First-principles data

Calculations on C2/m TaSb2(20-1)/P4_2/nmc HfO2(001) with r2SCAN+rVV10 with HSE06 band edges (remark: this method failed a lab check: a barrier's change between two metals on one substrate) yield an electron barrier height of 1.77 eV and a hole barrier height of 4.53 eV.
Calculations on a-SiO1.22N0.52 in contact with 4H-SiC with r2SCAN with hybrid band edges (remark: a learned potential made the glass; this method failed a lab check: barrier for electrons) yield a band offset CBM(Si1O1.22N0.52) − CBM(4H-SiC) of 2.461 eV.
Calculations on F interstitial at the C54-TiSi2(010)/Si(001) interface (impurity sheet density 1.35×10¹⁴ cm⁻²) with hybrid DFT (HSE06) (remark: another sort of site lies lower; an idealized interface; the same calculation in r2SCAN failed its lab check) yield a Schottky barrier height for electrons, φ_Bn of 0.28 eV and a p-type Schottky barrier height of 0.87 eV.
With r2SCAN+rVV10 with HSE06 band edges, we obtain for Pm-3m NiAl(111)/C2/c SrAl4O7(100) (remark: this method failed a lab check: a barrier's change between two metals on one substrate) an electron barrier height of 1.37 eV and a hole barrier height of 4.22 eV.
Calculations on Ru2Si deposited on ZnS(110) with r2SCAN with HSE06 band edges (remark: this method failed a lab check: a barrier's change between two contacts on one III–V crystal; this method failed a lab check: a barrier's change between two nitrides or other such compounds on Si or Ge) yield an electron barrier height of 1.47 eV and a hole barrier height of 1.89 eV.
With r2SCAN+rVV10 with HSE06 band edges, we obtain for a Fe(110)/SrO-terminated SrTiO3(001) (cubic perovskite type) stack an electron barrier height of 0.29 eV.
With r2SCAN with hybrid band edges, we obtain for amorphous Ti0.6Nb0.4O2.2 on GaN (remark: a learned potential made the glass; this method failed a lab check: barrier for electrons) a band offset CBM(Ti0.6Nb0.4O2.2) − CBM(GaN) of 0.656 eV.
Calculations on LaPt5 deposited on AlAs(110) with r2SCAN with HSE06 band edges (remark: this method failed its lab check) yield an electron barrier height of 0.89 eV and a hole barrier height of 1.11 eV.
Calculations on TiSi2 deposited on 4H-SiC(0001) with r2SCAN with HSE06 band edges (remark: this method failed its lab check) yield an electron barrier height of 1.32 eV and a hole barrier height of 1.82 eV.
With r2SCAN with HSE06 band edges, we obtain for FeZn13 deposited on GaN(10-10) (remark: this method failed its lab check) an electron barrier height of 1.21 eV and a hole barrier height of 1.94 eV.
With r2SCAN+rVV10 with HSE06 band edges, we obtain for P4/mmm MnPd(001) on F-43m ZnSe(100) (remark: this method failed a lab check: a barrier's change between two metals on one substrate) an electron barrier height of 1.30 eV and a hole barrier height of 1.04 eV.
Calculations on a Ni(001)/ZnO(10−10) (wurtzite type) stack with r2SCAN+rVV10 with HSE06 band edges yield an electron barrier height of 0.24 eV. In experiments on Ni on ZnO, the Schottky barrier for electrons is 0.613 eV (MBE film on sapphire, I-V).
With r2SCAN+rVV10 with HSE06 band edges, we obtain for monolayer GaS on Cu(111) (remark: this method failed a lab check: a barrier's change between two contacts, against spectra) an electron barrier height of 0.554 eV and a hole barrier height of 2.721 eV.
With r2SCAN with HSE06 band edges, we obtain for CaSi on Si(001), with segregated Ti (remark: this method failed its lab check) an electron barrier height of 0.57 eV and a hole barrier height of 0.54 eV.
Calculations on Hf5Ga3 deposited on GaAs(110) with r2SCAN with HSE06 band edges (remark: this method failed its lab check) yield an electron barrier height of 0.31 eV and a hole barrier height of 0.92 eV.
Calculations on P-6m2 LiPd(0001)/R-3c GaF3(0001) with r2SCAN+rVV10 with HSE06 band edges (remark: this method failed a lab check: a barrier's change between two metals on one substrate) yield an electron barrier height of 0.20 eV and a hole barrier height of 7.56 eV.
Calculations on monolayer MoSSe (Se side down) on Au(110) with r2SCAN+rVV10 with HSE06 band edges (remark: this method failed a lab check: a barrier's change between two contacts, against spectra) yield an electron barrier height of 0.74 eV and a hole barrier height of 1.208 eV.
With r2SCAN with HSE06 band edges, we obtain for Hf5Ge3 deposited on AlGaN2(000-1) (remark: this method failed its lab check) an electron barrier height of 1.78 eV and a hole barrier height of 2.40 eV.
Calculations on a Hf(0001)/HfO2(111) (baddeleyite structure) stack with r2SCAN+rVV10 with HSE06 band edges yield an electron barrier height of 1.22 eV. As measured, Hf on HfO2 has a Schottky barrier for electrons of 2.15 eV (passive film grown on the metal, in electrolyte, internal photoemission).
Calculations on Lu3Si5 deposited on AlGaAs2(001) with r2SCAN with HSE06 band edges (remark: this method failed a lab check: a barrier's change between two contacts on one III–V crystal; this method failed a lab check: a barrier's change between two nitrides or other such compounds on Si or Ge) yield an electron barrier height of 0.39 eV and a hole barrier height of 1.35 eV.
Calculations on Fm-3m LaMg3(111) on R-3m Tl2O(0001) with r2SCAN+rVV10 with HSE06 band edges (remark: this method failed a lab check: a barrier's change between two metals on one substrate) yield an electron barrier height of -0.29 eV and a hole barrier height of 1.25 eV.
With r2SCAN with HSE06 band edges, we obtain for Ti2AlN on c-BN(110) (remark: this method failed its lab check) an electron barrier height of 3.28 eV and a hole barrier height of 2.51 eV.
With r2SCAN+rVV10 with HSE06 band edges, we obtain for an Ag(111)/Ta3N5(110) (pseudobrookite type) stack an electron barrier height of 0.35 eV.
Calculations on P63/mmc Be(10-11) on Ia-3 Lu2O3(110) with r2SCAN+rVV10 with HSE06 band edges (remark: this method failed a lab check: a barrier's change between two metals on one substrate) yield an electron barrier height of 1.89 eV and a hole barrier height of 3.82 eV.